Computed values

r2SCAN run on Mg2TeO5 (Cmcm) finished: reflectance (589 nm) = 8.377 %, k (589 nm) = 0.000, k (193 nm) = 0.314
r2SCAN run on Mn3AuN (P-4m2), +3% biaxial strain in the (110) plane finished: reflectance (589 nm) = 47.95 %, index of refraction at 589 nm = 2.453, index of refraction at 193 nm = 1.635, k (193 nm) = 1.889
r2SCAN run on Mo₅V₃ (Cmmm) finished: reflectance (589 nm) = 60.54 %, index of refraction at 193 nm = 0.743
r2SCAN run on silver vanadium trioxide (C2/m), at the lattice parameters of AgTaO₃ (remark: doubtful: two programs disagree under PBEsol) finished: reflectance (589 nm) = 24.55 %, k (193 nm) = 1.603
r²SCAN+rVV10 run on WPt2S4Se2 (P3m1) finished: reflectance (589 nm) = 39.10 %, index of refraction at 589 nm = 3.464, k (589 nm) = 1.681, index of refraction at 193 nm = 2.258, k (193 nm) = 1.711
G0W0+BSE run on Ba₂MgSeO₆ (Fm3̄m) finished: reflectance (589 nm) = 11.91 %, index of refraction at 589 nm = 2.054
r²SCAN+D3(BJ) run on CdPbAs₂ (Ama2) finished: reflectance (589 nm) = 34.51 %, index of refraction at 589 nm = 2.959, k (589 nm) = 1.549, index of refraction at 193 nm = 1.192, k (193 nm) = 2.158
PBEsol run on CdTe (Pm-3m) finished: reflectance (589 nm) = 63.31 %, index of refraction at 589 nm = 1.806, k (589 nm) = 3.438, index of refraction at 193 nm = 0.871, k (193 nm) = 2.278; vs expt.: CdTe (zincblende, F-43m): refractive index 2.7 (298 K)
mBJ run on Sb₂Te₂Se (Immm) finished: reflectance (589 nm) = 62.52 %, k (589 nm) = 4.213, index of refraction at 193 nm = 1.293, k (193 nm) = 1.141
PBEsol run on Ba₂YZrO₆ (C2/m) finished: reflectance (589 nm) = 7.183 %, index of refraction at 589 nm = 1.729, k (589 nm) = 0.061, index of refraction at 193 nm = 2.518, k (193 nm) = 1.051
HSE12s run on HfPtS₃Te (P3m1), +4.5% strain along the [0001] axis, no transverse cell relaxation (remark: doubtful: the result may have an error that comes from the set-up or the analysis) finished: reflectance (589 nm) = 43.61 %, index of refraction at 589 nm = 4.373, k (589 nm) = 1.466
HSE06+BSE run on 6H-SiC (P63mc), +1.5% shear strain between [1-100] and [11-20] finished: reflectance (589 nm) = 20.96 %, index of refraction at 589 nm = 2.689; vs expt.: unstrained SiC (6H, P63mc): refractive index 2.58